DFT results

When monoclinic Ba4PbAt4 (No. 12) is calculated with WC, the calculated band gap Eg is 0.3 eV. When tetragonal Mg2Pd(101) (No. 140) (10.5-Å-thick slab) is calculated with r2SCAN meta-GGA, the nearest-neighbor distance averaged over all atoms is 2.664 Å, the z_max − z_min of the slab's atomic positions is 8.924 Å and the minimum interatomic distance is 2.615 Å. We ran PBEsol+DMFT on rhombohedral HfZrCrMn3 (No. 160) and found that its calculated band gap Eg is 0.0 eV. We ran HSE12 on tetragonal Al2SSe2 (No. 109) and found that its calculated width of the largest electronic gap close to EF is 3.890 eV and its calculated energy gap between occupied and unoccupied states is 3.890 eV. We ran DFT-LDA on ScAl5N6 (P31m) (remark: doubtful: it includes the strain energy of another functional's geometry) and found that its ΔHf is -1.9 eV atom⁻¹. We ran SG4 on a neutral Mn vacancy (next to 6 Mn, 4 Ta and 4 V) in TaV2Mn3 (P4/mmm) (24-atom cell) and found that its density of states N(E) averaged over approximately EF ± 0.4 eV is 0.569 states/eV per atom. We ran r²SCAN+SOC on tetragonal Sn2HgS3(100) (No. 139) (8.1-Å-thick slab) and found that its VBM depth below vacuum is 5.1 eV. We ran EAM (force field) on Zr4Al (I4/m) and found that its shear modulus (VRH average) is 21.59 GPa, its isotropic Young's modulus in the Voigt–Reuss–Hill (VRH) scheme is 59.77 GPa, its C11 is 108.1 GPa, its C12 is 69.57 GPa, its C13 is 80.98 GPa and its C33 is 96.20 GPa. We ran MS-B86bl on Sb4AsPTeS3 (Cm) and found that its calculated band gap Eg is 0.2 eV. When neutral Sb on the In site (3-fold site) in trigonal InAlNSb (No. 156) (32-atom supercell, elemental reference states) is calculated with DFT (PBEsol), the energy of formation is 1.3 eV. We ran DFT (PBEsol) on tetragonal Pt8Al(100) (No. 139) (16.5-Å-thick slab) and found that its work function is 5.3 eV. When Y2ZrP3 (I4/mmm) is calculated with HSEsol+SOC, the calculated band gap Eg is 0.0 eV. When monoclinic HfNbSe2Te2 (No. 8) is calculated with r²SCAN+D3(BJ), the atomic volume is 26 Å³ per atom. We ran HSEsol on hexagonal ScPdGa (No. 187) and found that its density of states N(E) averaged over approximately EF ± 0.2 eV is 0.424 states/eV per atom and its mean carrier speed at the Fermi energy is 5.857 10⁵ m/s. We ran HSE06 hybrid DFT on the (110) surface of HgPb2Br4 (C2/m) (4.2 Å film) and found that its electron affinity is 3.7 eV. When rhombohedral HfTi6Sn4 (No. 166) is calculated with r2SCAN meta-GGA, the ΔHf is -0.4 eV atom⁻¹. When a Cl substitutional on Se (next to 1 Be) in monoclinic MgBeSe2 (No. 8) (site fraction 1/24) is calculated with HSE06 hybrid DFT, the substitution energy E_sub is 1.2 eV. When LiCuAlGaSe4 (I-4) is calculated with DFT (PBEsol), the K0 is 56 GPa. When orthorhombic YPtAg(010) (No. 63) (9.5-Å-thick slab) is calculated with MACE-MPA-0 (machine-learned potential), the surface energy per unit area is 1.3 J m⁻². We ran r²SCAN+SOC on orthorhombic LaSeCl(100) (No. 62) (15.0-Å-thick slab) and found that its calculated Eg (direct) is 1.676 eV. When tetragonal RuPt2(001) (No. 139) (11.7-Å-thick slab) is calculated with HSE06 hybrid DFT, the calculated band gap Eg is 0.0 eV. We ran r²SCAN+D3(BJ) on a Hg substitutional on Na (site 2 of 2) in rhombohedral Na2SrSnI6 (No. 146) (site fraction 1/6) and found that its cell spin magnetic moment is 1 μ_B and its maximum spin magnetic moment on a single atom is 0.407 μ_B. When cubic ordered Ta0.375Nb0.625 (No. 229) is calculated with DFT (PBEsol), the K0 is 191 GPa. We ran r²SCAN+D3(BJ) on monoclinic Ba2Bi2O2Te3(010) (No. 12) (4.3-Å-thick slab) and found that its VBM depth below vacuum is 4.9 eV.